Simulation summary

## ZnSiAs2 [P3m1]
rev-vdW-DF2 results
N(E) within ~0.2 eV of EF: 0.207 states/eV per atom
avg. Fermi velocity vF: 4.127 10⁵ m/s